First-principles data

[DFT (r2SCAN)] Hf7ZrN8 in P-1, neutral vacancy on the nitrogen sublattice (V_N) (site 1 of 4), 32-atom supercell, referenced to the pure elements: defect formation energy = 3.29 eV
[PET-MAD-S 1.6 (machine-learned potential)] CaAu10Cu2 in P-1, neutral vacancy on the gold sublattice (V_Au) (12-fold site), 26-atom supercell, referenced to the pure elements: defect formation energy = 0.78 eV
[BLYP] Li2YScSe4 in P2/m, neutral Li vacancy (site 1 of 2), 32-atom cell, from the pure elements (remark: doubtful: it includes the strain energy of another functional's geometry): defect formation energy = 2.78 eV
[hybrid DFT (HSE06)] K2AuAgO4 in Amm2, neutral vacancy on the gold sublattice (V_Au), 32-atom supercell, referenced to the pure elements: defect formation energy = 4.53 eV